DFT results

TiMn4Al (F-43m) / PBEsol / average volume per atom: 11.9 Å³/atom
Ba2Pt6GeAs (R-3m) / PET-MAD-S 1.6 (machine-learned potential) (remark: without LO-TO splitting) / highest-frequency Γ mode without LO–TO splitting: 282 cm^-1
Ni2AuCuSn4 (P-3m1), Cd substituting for Sn (next to 3 Cu and 3 Ni), 1 in 16 / r²SCAN / electronic DOS in a window of about ±0.4 eV centered on the Fermi energy: 0.438 states/eV per atom
MgRuNiGa (F-43m), neutral magnesium-on-gallium antisite, 32-atom cell / OFR2 / electronic DOS in a window of about ±0.4 eV centered on the Fermi energy: 0.490 states/eV per atom
Hf2Cu2Ga (P4/mbm), tin substituting for gallium, 1 in 6 / vdW-DF2 / electronic DOS in a window of about ±0.4 eV centered on the Fermi energy: 0.618 states/eV per atom
Zr2Al3 (100) surface (Fdd2), 4.8 Å film / r²SCAN / surface formation energy: 1.86 J m-2
T′-phase lanthanum cuprate, magnesium substituting for copper, 1 in 5 / HSE06 / electronic DOS in a window of about ±0.4 eV centered on the Fermi energy: 0.050 states/eV per atom
CoCuAl2 (Fm-3m) / rev-vdW-DF2 / electronic DOS in a window of about ±0.4 eV centered on the Fermi energy: 0.519 states/eV per atom
CrSeBr (P3m1), sheet, 1 layer / rVV10+SOC / largest atomic spin magnetic moment: 3.015 μB / maximum absolute site-resolved orbital moment m_orb: 0.003 μB
ordered Sc0.75In0.25N (Pm-3m), carbon substituting for nitrogen (next to 6 Sc), 12.5% C / PBEsol / a-axis lattice constant: 4.542 Å / average nearest-neighbor distance at the 6-coordinate dopant site: 2.280 Å / per-atom volume change ΔV/V0: 1.184 %
Rb3LuF6 (C2/m), O substituting for F (3-fold site), 1 in 18 / PBEsol / total magnetic moment per cell: 1 μB / largest atomic spin magnetic moment: 0.845 μB
NbPtCu (P-6m2), neutral Cu vacancy, 36-atom cell / PBEsol / electronic DOS in a window of about ±0.4 eV centered on the Fermi energy: 0.622 states/eV per atom
EuZn2Ge2 (I4/mmm) / HSE06 / theoretical Eg: 0.00 eV
Zr2TaGe2 (P4/mbm) / optB88-vdW / average volume per atom: 18.7 Å³/atom
HfPdCuGa (110) surface (F-43m), 6.6 Å film / LDA / electronic DOS in a window of about ±0.2 eV centered on the Fermi energy: 0.629 states/eV per atom
MnRhP (001) surface (Pnma), 14.0 Å film / PBEsol / nearest-neighbor distance averaged over all atoms: 2.317 Å / film thickness t from the outermost nuclear positions: 12.59 Å / minimum distance between any two atoms: 2.245 Å
Ba2MnO4 (I4/mmm) / r²SCAN (remark: not the ground state) / E_f: -2.66 eV/atom
Ag5Ge2O6 (P-31m), neutral germanium-on-silver antisite (10-fold site), 39-atom cell / HSE06 / electronic DOS in a window of about ±0.4 eV centered on the Fermi energy: 0.117 states/eV per atom
Mg2Rh5CoB2 (P4/mbm) / HSE06 / electronic DOS in a window of about ±0.4 eV centered on the Fermi energy: 0.253 states/eV per atom / spin polarization near the Fermi level: -5.76 % / largest atomic spin magnetic moment: 2.471 μB
Y6CoCu5 (C2/m), nickel substituting for copper (site 2 of 3), 1 in 10 / BEEF-vdW / electronic DOS in a window of about ±0.4 eV centered on the Fermi energy: 0.760 states/eV per atom
Sc3SiC (Pm-3m), nickel substituting for silicon, 1 in 7 / HSE06 (remark: doubtful: it includes the strain energy of another functional's geometry) / substitutional energy: 1.27 eV
Ta2NbMo9 (Immm) / r²SCAN / B0: 254 GPa
ordered Sc0.4In0.2Ga0.4N (100) surface (C2/m), 10.4 Å film / r²SCAN / IP: 4.98 eV
MgIr4 (110) surface (I4/m), 17.2 Å film / HSEsol (remark: doubtful: it includes the strain energy of another functional's geometry) / surface formation energy: 3.62 J m-2